Formula; Space group; System; Theory; Remark; Result
wurtzite AlN; P63mc; Hf on Al's site next to interstitial N, charge +1, spin 1/2, about C1 symmetry, nucleus: N with 4 Al at 1.86 to 1.90 Å, 3.68 Å from the atom with the most spin, mean of 2 alike; DFT-HSE06; -; "isotropic ¹⁴N hyperfine coupling a 6.11 MHz; axial ¹⁴N hyperfine coupling b (A∥ = a + 2b) 1.63 MHz; quadrupole coupling eQVzz/h of ¹⁴N -0.44 MHz; field-gradient asymmetry η 0.57; net spin on the atom (in its Voronoi cell) 0.029 electrons; net s spin on the atom (in its PAW sphere) 0.002 electrons"
c-BN; -; boron-site magnesium complexed with boron-site beryllium, charge -1, spin 1/2, about Cs symmetry, nucleus: N with 3 B at 1.50 to 1.52 Å and 1 Mg at 1.85 Å, 2.96 Å from the atom with the most spin; r2SCAN on HSE06 geometries; in a test radical the isotropic part was over 25% off the all-electron value; "isotropic ¹⁴N hyperfine coupling a 2.44 MHz; axial ¹⁴N hyperfine coupling b (A∥ = a + 2b) 2.43 MHz"
GaN; -; gallium-site manganese complexed with gallium-site germanium, charge +1, spin 2, about C1 symmetry, nucleus: N with 1 Mn at 1.92 Å and 3 Ga at 1.97 Å, 1.92 Å from the atom with the most spin; r2SCAN on HSE06 geometries; in a test radical the isotropic part was over 25% off the all-electron value; "isotropic ¹⁴N hyperfine coupling a -2.39 MHz; axial ¹⁴N hyperfine coupling b (A∥ = a + 2b) -1.55 MHz"